C6H6Cl2KNO3S (P21/c) | r2SCAN+rVV10 | bulk over shear modulus 2.19 | longitudinal sound speed 3.71 km/s | transverse sound speed 1.98 km/s | mean sound speed 2.21 km/s | Debye temperature 285 K | minimum lattice thermal conductivity 0.80 W/(m K)